At the LDA (VWN) level, half-Heusler HfPtGe shows a hole mass (harmonic mean over directions) of 0.314 m_e.
According to DFT-PBEsol, magnesium metastannate (MgSnO3) (space group P4mm, No. 99) (remark: doubtful) has a hole mass (harmonic mean over directions) of 2.219 m_e.
At the rev-vdW-DF2 level, ScBN2 (space group P3m1) shows a hole mass (harmonic mean over directions) of 1.140 m_e.
At the DFT-PBE level, cubic bismuth(III) fluoride shows a hole mass (harmonic mean over directions) of 1.920 m_e.
According to DFT-r2SCAN, Ga1 N8 Sc5 Y2 (space group P4/mmm, No. 123) has a hole mass (harmonic mean over directions) of 0.365 m_e, a shear modulus (Hill average) of 139.9 GPa, a Young's modulus (Hill average) of 339.4 GPa, an elastic constant C11 of 356.8 GPa and an elastic constant C12 of 98.31 GPa.
At the DFT (LDA) level, Ge2 N4 Si1 (space group P21/m, No. 11) (biaxially strained by +0.8% in the (001) plane) shows a hole mass (harmonic mean over directions) of 1.299 m_e, an energy relative to the unstrained cell of 1.722 meV/atom and a mean in-plane stress, positive in tension of 3.122 GPa.
At the DFT (LDA) level, Ga1 In2 N5 Sc2 (space group R3m, No. 160) (biaxially strained by -0.75% in the (0001) plane) shows a hole mass (harmonic mean over directions) of 0.448 m_e, an energy relative to the unstrained cell of 2.078 meV/atom and a mean in-plane stress, positive in tension of -3.723 GPa.
At the DFT-PBEsol level, silicon(IV) oxide (SiO2) (space group P1, No. 1) (biaxially strained by +0.5% in the (001) plane) (remark: doubtful) shows a hole mass (harmonic mean over directions) of 4.692 m_e.